interstitial H near the interface of nitrided SiO2 on 4H-SiC(11-20), within amorphous SiO<sub>2</sub>, 5.5 Å off interface 1, attached to 1 O in charge state q = +1, to 1 Si in charge state q = -1 | TASK (remark: one site in one model; a metastable level in HSE06; its depth differs with its charge; the same calculation in HSE06 missed its lab check) | (+1/0) charge transition level above the VBM of 4H-SiC 1.85 eV | (0/-1) charge transition level above the VBM of 4H-SiC 1.07 eV